r²SCAN+rVV10 run on La3GaBr3 in Pm-3m finished: permittivity at 633 nm (ε1) = -0.14, permittivity at 633 nm (ε2) = 7.7
r²SCAN run on La2Ag3 in I4/mmm finished: permittivity at 633 nm (ε1) = -5.1, permittivity at 633 nm (ε2) = 17
r²SCAN run on Sc4RhPd3 in P4/mmm finished: permittivity at 633 nm (ε1) = -4.3, permittivity at 633 nm (ε2) = 7.4
r²SCAN run on SrRh2P2 in I4/mmm finished: permittivity at 633 nm (ε1) = 2.1, permittivity at 633 nm (ε2) = 11
r²SCAN run on Sc6GeAs2Se3 in C2/m finished: permittivity at 633 nm (ε1) = 6.9, permittivity at 633 nm (ε2) = 10
r²SCAN run on Cu3Zn2Al2 in R-3m finished: permittivity at 633 nm (ε1) = -4.0, permittivity at 633 nm (ε2) = 9.4
r²SCAN run on Sr2ZrPt4Sn3 in P-4m2 finished: permittivity at 633 nm (ε1) = -1.6, permittivity at 633 nm (ε2) = 9.9
r²SCAN run on SrPd2Sb in R-3m finished: permittivity at 633 nm (ε1) = -2.4, permittivity at 633 nm (ε2) = 11